Simulation summary

| Crystal | Theory | Remark | Calculated energy gap of the bottom layer [eV] | Calculated energy gap of the top layer [eV] |
|---|---|---|---|---|
| ZrNBr/Bi$_{2}$Te$_{3}$ vdW heterojunction | HSE06 with a spin-orbit shift | - | 0.439 | 2.579 |
| Bi$_{2}$Te$_{3}$/Sb$_{2}$Te$_{2}$Se vdW heterojunction | HSE06 with a spin-orbit shift | unreliable, as it has next to no gap | 0.762 | 0.439 |
| SnS/Bi$_{2}$Te$_{2}$S vdW heterojunction | HSE06 with a spin-orbit shift | unreliable, as it has next to no gap | 0.576 | 2.126 |
| HfNCl/BiITe vdW heterojunction | HSE06 with a spin-orbit shift | - | 0.974 | 3.373 |
| PbBi$_{2}$Te$_{4}$/SnSe$_{2}$ vdW heterojunction | HSE06 with a spin-orbit shift | - | 1.452 | 0.449 |
| MoSi$_{2}$N$_{4}$/BiTeI vdW heterojunction | HSE06 with a spin-orbit shift | - | 0.974 | 2.396 |
| Bi$_{2}$Te$_{3}$/MoSSe vdW heterojunction | HSE06 with a spin-orbit shift | - | 1.938 | 0.439 |
| BiBrTe on ZrNBr | HSE06 with a spin-orbit shift | - | 2.579 | 1.226 |
| ZrNCl/PbI$_{2}$ vdW heterojunction | HSE06 with a spin-orbit shift | - | 2.450 | 2.881 |
| In2Se3-up/BiTeI vdW heterojunction | HSE06 with a spin-orbit shift | - | 0.974 | 1.504 |
| Bi$_{2}$Te$_{2}$S/Cu$_{2}$WS$_{4}$ vdW heterojunction | HSE06 with a spin-orbit shift | - | 2.485 | 0.576 |
| Bi$_{2}$Te$_{2}$Se/GaTe vdW heterojunction | HSE06 with a spin-orbit shift | - | 2.105 | 0.506 |
| Bi$_{2}$Te$_{2}$S/WSe$_{2}$ vdW heterojunction | HSE06 with a spin-orbit shift | - | 1.720 | 0.576 |
| PbBi$_{2}$Te$_{4}$/Bi$_{2}$Te$_{2}$S vdW heterojunction | HSE06 with a spin-orbit shift | - | 0.576 | 0.449 |
| SnS$_{2}$/BiTeBr vdW heterojunction | HSE06 with a spin-orbit shift | - | 1.226 | 2.457 |
| GeBi$_{2}$Te$_{4}$/phosphorene vdW heterojunction | HSE06 with a spin-orbit shift | - | 1.554 | 0.532 |
| HfSe$_{2}$/BiClTe vdW heterojunction | HSE06 with a spin-orbit shift | - | 1.337 | 1.132 |
| Bi$_{2}$Te$_{2}$Se/WSe$_{2}$ vdW heterojunction | HSE06 with a spin-orbit shift | - | 1.720 | 0.506 |
| Bi2Te2Se on PtO2 | HSE06 with a spin-orbit shift | - | 3.463 | 0.506 |
| PbI$_{2}$/MoO$_{3}$ vdW heterojunction | HSE06 with a spin-orbit shift | unreliable, as it has next to no gap | 3.037 | 2.450 |
| Bi$_{2}$Te$_{2}$S/GeBi$_{2}$Te$_{4}$ vdW heterojunction | HSE06 with a spin-orbit shift | - | 0.532 | 0.576 |
| PtSSe/BiTeCl vdW heterojunction | HSE06 with a spin-orbit shift | - | 1.337 | 2.111 |
| PbBi2Te4 on In2Se3-oct | HSE06 with a spin-orbit shift | - | 1.504 | 0.449 |
| Bi$_{2}$Te$_{2}$S/MoO$_{3}$ vdW heterojunction | HSE06 with a spin-orbit shift | unreliable, as it has next to no gap | 3.037 | 0.576 |